Calculated properties

Formula	Symmetry	Functional	Spectral reflectance R(λ) at 450 nm [%]	Spectral reflectance R(λ) at 550 nm [%]	Spectral reflectance R(λ) at 633 nm [%]	Spectral reflectance R(λ) at 650 nm [%]
WAlB$_4$	Immm	r²SCAN	41	40	43	46
K$_2$NiBr$_6$	Fm$\bar{3}$m	r²SCAN+U+rVV10	18	13	6	5
Pt8InGa2	C2/m	r²SCAN	54	59	61	62
Nb$_4$Rh	R$\bar{3}$m	r²SCAN	63	69	70	71